Calculated properties

Q: What does PBEsol give for a Zn_Ca (q = 0) center (9-fold site) in Ca3Ni2Zn2Sb4 (calcium nickel zinc antimonide) in P-3m1, #164 (33-atom cell)?
A: The density of states within about 0.4 eV of the Fermi level is 0.471 states/eV per atom.